Computed values

The initial uptake of tetrakis(tert-butoxo)hafnium after the inhibitor acetylacetone (enol) (100 Pa; a layer with a one-molecule gap in each cell wherever it stays) on pristine W(110) compared with an amorphous Si₃N₄ surface carrying 4.3 NH₂ and 4.3 NH groups per nm² (precursor at 10 Pa) was studied in transition-state theory on optB88-vdW//r²SCAN+rVV10 (no better than guessing on published processes) (remark: r2SCAN+rVV10 missed its lab check on sticking probabilities; first steps on ideal surfaces, not a film's selectivity; one patch of a glass that a learned potential made; the limits are for a further step that takes 1 s or no time; the slab has a lower form; this approach missed its lab check on selectivity; uptake on W(110) is rough), where its lower limit of log10 of the uptake rate on W(110) over that on Si3N4 (150 °C) equals -2.4 and its upper limit of log10 of the uptake rate on W(110) over that on Si3N4 (150 °C) equals 34.7. Within optB88-vdW//rev-vdW-DF2, the reaction CHCCC* → CHC* + C2* on Ru(0001) (remark: the same calculation in rev-vdW-DF2 missed its lab check) is found to have an activation barrier from the adsorbed reactant of 1.34 eV.